DFT results

| Crystal | Space group | Case | Method | Remark | Result | experiment |
|---|---|---|---|---|---|---|
| hcp Li | P63/mmc | Mg substituting for Li, 1 in 48 | LDA | - | D(E) averaged from about 0.4 eV below to about 0.4 eV above E_F 0.464 states/eV per atom | - |
| HfNb2VC4 | R3m | v_V^{0}, 32-atom cell | PBE | - | D(E) averaged from about 0.4 eV below to about 0.4 eV above E_F 0.342 states/eV per atom | - |
| rocksalt TiC | - | Sc_Ti, 1 in 16 | LDA | - | D(E) averaged from about 0.4 eV below to about 0.4 eV above E_F 0.170 states/eV per atom | - |
| SrAg2Au3 | Cmmm | - | PBE | - | D(E) averaged from about 0.4 eV below to about 0.4 eV above E_F 0.359 states/eV per atom; enthalpy of mixing ΔH_mix from the P6/mmm end members SrAg5 and SrAu5 -44.40 meV/atom | - |
| B19 TiPt | - | Pt_Ti^{0}, 32-atom cell | PBE | - | D(E) averaged from about 0.4 eV below to about 0.4 eV above E_F 0.973 states/eV per atom | - |
| LiNiAl2 | Fm-3m | - | WC | - | D(E) averaged from about 0.4 eV below to about 0.4 eV above E_F 0.247 states/eV per atom | - |
| TaAlB4 | Pmmm | Pb_Al, 1 in 4 | LDA | - | D(E) averaged from about 0.4 eV below to about 0.4 eV above E_F 0.249 states/eV per atom | - |
| CsMn2P2 | I4/mmm | V_Cs^{0}, 25-atom cell | r2SCAN | doubtful: the run may have ended in a false, metastable or unconverged electronic or spin state | D(E) averaged from about 0.4 eV below to about 0.4 eV above E_F 0.539 states/eV per atom; spin polarization near the Fermi level -39.03 %; net spin magnetisation per cell 20.74 Bohr magnetons; maximum local spin moment 2.074 Bohr magnetons | - |
| monoclinic NbTe2 | C2/m | - | PBEsol | - | D(E) averaged from about 0.4 eV below to about 0.4 eV above E_F 0.401 states/eV per atom | - |
| TaNbCN | P3m1 | V_Ta^{0}, 36-atom cell | PBEsol | - | D(E) averaged from about 0.4 eV below to about 0.4 eV above E_F 0.532 states/eV per atom | - |
| W3MoGeSi7 | Pmm2 | neutral Si vacancy (site 4 of 5), 24-atom cell | PBE | - | D(E) averaged from about 0.4 eV below to about 0.4 eV above E_F 0.343 states/eV per atom | - |
| NbWS2Te2 | P-6m2 | - | PBE+D3(BJ) | doubtful | D(E) averaged from about 0.4 eV below to about 0.4 eV above E_F 0.530 states/eV per atom | - |
| fluorite-type Al2Cu | Fm-3m | - | PBEsol | - | D(E) averaged from about 0.4 eV below to about 0.4 eV above E_F 0.282 states/eV per atom | - |
| ordered Hf0.6Zr0.4N | Immm | C_N (site 3 of 3), 20% C | LDA (VWN) | - | D(E) averaged from about 0.4 eV below to about 0.4 eV above E_F 0.287 states/eV per atom | - |
| Hf4SiCN2 | C2/m | neutral Si-on-N antisite, 24-atom cell | revPBE | - | D(E) averaged from about 0.4 eV below to about 0.4 eV above E_F 0.346 states/eV per atom | - |
| L12-ordered CoPd3 | - | - | PBEsol | - | D(E) averaged from about 0.4 eV below to about 0.4 eV above E_F 1.434 states/eV per atom; spin polarization near the Fermi level -59.52 %; maximum local spin moment 2.031 Bohr magnetons; Drude ħω_p (rms average over x, y and z) 6.398 eV; ρ_0λ averaged over transport directions 5.774 10⁻¹⁶ Ω m²; enthalpy of mixing ΔH_mix with respect to pure Fm-3m palladium and Fm-3m cobalt 55.55 meV/atom | CoPd3 (phase not stated): ordered moment 1.92 μB (for Co, neutron diffraction) |